Calculated properties

DFT-PBEsol gives a 2D form of SnZrSe₄ (+0.8% biaxial strain in its plane) an average distance from each atom to its closest neighbor of 2.689 Å, a thickness t measured between outermost atomic centres of 3.169 Å, a min. Se–1NN distance of 2.679 Å and a longest Se–X distance (X = first-shell neighbor) of 2.788 Å.